DFT results

compound; symmetry; system; theory; remark; result
Si5C3Ge2; P3m1; -; GGA-PBEsol; -; density of electronic states g(E) within roughly 0.2 eV on either side of the Fermi level 0.211 states/eV per atom
molybdenum cobalt boride (MoCo2B4); Immm; +3% (010) biaxial strain; GGA-PBEsol; -; "density of electronic states g(E) within roughly 0.2 eV on either side of the Fermi level 0.282 states/eV per atom; average in-plane normal stress (+ tensile, − compressive) 17.27 GPa"
Au4SnSb; R3; at 8 GPa; LAK; -; density of electronic states g(E) within roughly 0.2 eV on either side of the Fermi level 0.332 states/eV per atom
NiSi2; Fm-3m; +1% biaxial strain in the (111) plane; GGA-PBE; -; "density of electronic states g(E) within roughly 0.2 eV on either side of the Fermi level 0.309 states/eV per atom; mean carrier speed at the Fermi energy 6.828 10⁵ m/s; strain-induced change in total energy 1.807 meV atom⁻¹; average in-plane normal stress (+ tensile, − compressive) 2.342 GPa"
PrTiO2S; P4/mmm; -; GGA-PBE; not the ground state; "density of electronic states g(E) within roughly 0.2 eV on either side of the Fermi level 1.562 states/eV per atom; DOS spin polarization near EF 82.28 %; highest spin magnetic moment among all atomic sites 2.192 μ_B"
intermetallic MgEu; Pm-3m; uniaxial strain ε = -1% along [001]; GGA-PBE; doubtful; "density of electronic states g(E) within roughly 0.2 eV on either side of the Fermi level 1.631 states/eV per atom; DOS spin polarization near EF 56.66 %"
PrCuAl3; I4mm; -; GGA-PBEsol; -; "density of electronic states g(E) within roughly 0.2 eV on either side of the Fermi level 1.795 states/eV per atom; DOS spin polarization near EF 82.04 %; highest spin magnetic moment among all atomic sites 1.925 μ_B"
strontium hafnium niobium oxide (Sr2HfNbO6); P4/mmm; uniaxially strained by +2.25% along [110], zero transverse strain; LDA; -; "density of electronic states g(E) within roughly 0.2 eV on either side of the Fermi level 0.249 states/eV per atom; strain-induced change in total energy 7.192 meV atom⁻¹; uniaxial normal stress (compression negative) 7.857 GPa"
rhombohedral Sb; R-3m; -0.75% biaxial strain in the (10-10) plane; LDA; doubtful: the k-mesh, or the interpolation on it, may be too coarse; density of electronic states g(E) within roughly 0.2 eV on either side of the Fermi level 0.073 states/eV per atom
lutetium aluminum arsenide (Lu2AlAs3); P-6m2; -; GGA-PBE; -; density of electronic states g(E) within roughly 0.2 eV on either side of the Fermi level 0.179 states/eV per atom
ThCr2Si2-type BaPd2As2; I4/mmm; +3.6% biaxial strain in the (001) plane, other dimensions held; revPBE; -; density of electronic states g(E) within roughly 0.2 eV on either side of the Fermi level 0.454 states/eV per atom
O3-type NaVS2; -; -; LDA; -; "density of electronic states g(E) within roughly 0.2 eV on either side of the Fermi level 1.096 states/eV per atom; mean carrier speed at the Fermi energy 0.814 10⁵ m/s; DOS spin polarization near EF 96.50 %; highest spin magnetic moment among all atomic sites 1.769 μ_B"